DFT results

We ran r2SCAN+rVV10 on intermetallic CaAuBi (space group R3m) and found that its average QTAIM charge of Ca is 1.43 e, its average QTAIM charge of Au is -1.02 e and its average QTAIM charge of Bi is -0.41 e.